DFT results

formula	symmetry	case	theory	remark	result
ZrIrCuAl	F-43m	-	PBEsol	-	density of electronic states g(E) within roughly 0.4 eV on either side of the Fermi level 0.609 states/eV per atom
Ru6In5Sn	Cmmm	-2% isotropic strain within the (001) plane	PBEsol	-	density of electronic states g(E) within roughly 0.4 eV on either side of the Fermi level 0.934 states/eV per atom; strain energy per atom 10.25 meV atom⁻¹; mean in-plane stress σ∥ (positive = tensile) -5.082 GPa
Ti3Rh6SnGe2	Immm	-	r2SCAN+SOC	-	density of electronic states g(E) within roughly 0.4 eV on either side of the Fermi level 0.486 states/eV per atom
MgAgZn2Se4	Ama2	-	optPBE-vdW	-	density of electronic states g(E) within roughly 0.4 eV on either side of the Fermi level 0.399 states/eV per atom
Rb2LiNiF6	Fm-3m	spins alternating (111) planes	PBEsol	doubtful	density of electronic states g(E) within roughly 0.4 eV on either side of the Fermi level 0.291 states/eV per atom
CoAuCuBi3	P-3m1	at 6 gigapascals	mTASK	-	density of electronic states g(E) within roughly 0.4 eV on either side of the Fermi level 0.509 states/eV per atom
LuCo3CuC	P6/mmm	+1.6% strain along the [0001] axis, no transverse cell relaxation	PBEsol	-	density of electronic states g(E) within roughly 0.4 eV on either side of the Fermi level 1.018 states/eV per atom; strain energy per atom 3.270 meV atom⁻¹; applied uniaxial stress (σ > 0 for tension) 5.652 GPa
C14H8CuP6O2	P-1	at 3 gigapascals	PBEsol+D3(BJ)	-	density of electronic states g(E) within roughly 0.4 eV on either side of the Fermi level 0.098 states/eV per atom
Li2MnZrSe4	P2/m	magnetic ordering: ferromagnetic	r2SCAN	-	density of electronic states g(E) within roughly 0.4 eV on either side of the Fermi level 0.101 states/eV per atom; spin polarization near EF 56.01 %; max. atomic spin moment ms 4.409 μ_B
TaSi5CGe5	P3m1	-	LDA	-	density of electronic states g(E) within roughly 0.4 eV on either side of the Fermi level 0.401 states/eV per atom
MoWPt4Si6	Pm	-	OFR2	-	density of electronic states g(E) within roughly 0.4 eV on either side of the Fermi level 0.215 states/eV per atom
NbWSe5	P21/m	-	LDA	-	density of electronic states g(E) within roughly 0.4 eV on either side of the Fermi level 0.216 states/eV per atom